Computed values

* TiMo2O7F2(001) surface (space group C2/c): r2SCAN+rVV10 (remark: from the mean of two faces 0.7 eV apart; the crystal distorts in a learned potential) VBM depth below vacuum (semi-local functional) 9.06 eV, χ (semilocal DFT) 6.94 eV
* Ti3Nb2B4C4 (space group R-3m): PBEsol total magnetic moment per atom 0.00 Bohr magnetons per atom
* NiIrGe2 (space group P21/m): r2SCAN+rVV10 density ρ 11.35 g/cm^3, decomposition energy (negative if stable) 15 meV atom⁻¹, energy of cohesion 5.49 eV atom⁻¹, Fermi-level density of states 0.21 per eV per atom
* NbRuGe (space group Pnma), neutral ruthenium vacancy (VRu): r2SCAN net moment change per monovacancy (ΔM_vac) 0.00 μ_B
* La2SiF2 (space group P-3m1), (0001) surface: HSE06, as a correction to r2SCAN+rVV10 IP (HSE06, most stable facet) 2.52 eV, depth of the HSE06 conduction band minimum below the vacuum level 2.03 eV
* BiSc3S6 (space group Ia-3): HSE06 formation enthalpy -1.64 eV atom⁻¹
* KRe8Te8Se8Cl31 (space group P1): r2SCAN r2SCAN electronic dielectric constant 4.44
* ZnSiP2 (space group P-4m2): DD-RSH-CAM with spin-orbit coupling calculated bandgap energy 1.46 eV; vs expt.: ZnSiP2 (I-42d): band gap = 2.2 eV (approximate value)
* SrTa2O6 (space group Pbcn), (010) surface: r2SCAN (remark: with the H2O split) H2O adsorption energy (ΔE_ads) at a cationic metal or metalloid center -1.80 eV, adsorption energy difference (H2O minus NH3) at a metal or metalloid cation site -0.53 eV
* PbMg3Ti4O12 (space group Im-3), (100) surface: r2SCAN γ_surf 1.72 J/m2
* ZrTaS4 (space group P2/m): rev-vdW-DF2 energy barrier for interlayer sliding 3.14 meV/Å^2, energy barrier for interlayer sliding at the more resistant gap if two exist 3.14 meV/Å^2
* Mg2Sc2O5 (space group Cmcm), interstitial hydrogen atom (H_i): derived from HSE06, and from the study of a defect (r2SCAN, against HSE06's band edges) ΔEf(H⁺) for EF at the donor level of hydrogen 2.43 eV
* Ni6SnSb (space group P-6m2): r2SCAN volume 12.5 Å³ per atom
* Th3HfO8 (space group P21/c), interstitial lithium atom (Li_i): r2SCAN, against HSE06's band edges donor energy level below the bottom of the conduction band 1.09 eV, acceptor level above the VBM 5.21 eV, min(ET − EV, EC − ET) for the deepest defect level 1.09 eV
* HfMo (space group Pm-3m): r2SCAN volume 18.1 Å³ per atom
* HgCdS2 (space group P3m1): r2SCAN+rVV10 shear modulus of elasticity 14 GPa, E-modulus 40 GPa